Computed values

| crystal | case | functional | remark | length of the shortest adsorbate-to-surface N-W bond [angstrom] |
|---|---|---|---|---|
| Hf(NMe2)4 adsorbed on bare WC(0001), ending in W | coverage 1.14 × 10¹⁴ cm⁻², molecular state | vdW-DF2 | at best metastable, as a reacted form is lower in r2SCAN+rVV10 | 2.47 |
| atomic N adsorbed on bare tetragonal W2N(001), of the β-Mo2N type | adsorbate density 0.68 nm^-2 | vdW-DF2 | the surface is metastable, as it has a lower form | 1.99 |